AgInSiSe4 [I-4] by G0W0 from r2SCAN => least direct gap by G0W0 from r2SCAN 2.59 eV, excess of the least direct gap over the band gap by G0W0 from r2SCAN 0.11 eV